formula; case; method; remark; log10 of the net rate per site in s⁻¹, ignoring competing reactions (150 °C); log10 of the net rate per site in s⁻¹, ignoring competing reactions (250 °C); log10 of the net rate per site in s⁻¹, ignoring competing reactions (350 °C)
clean ruthenium (0001) surface; "reaction Ru(dmbd)(CO)3 → Ru(dmbd)(CO)3* (between the inhibitors; Ru(dmbd)(CO)3 = tricarbonyl(2,3-dimethylbutadiene)ruthenium) at a full inhibitor layer of aniline (bound by aniline → C6H6N* + ½ H2; 1.9 per nm²), lateral cell area 1.57 nm², under 10 Pa of gas"; transition-state theory on rev-vdW-DF2//r2SCAN+rVV10; "not checked against measurements; from a constrained structure, not a true saddle; other bonds change too; the top may be a constrained point on the way into the layer; with estimated vibrations"; -0.9; -1.2; -1.4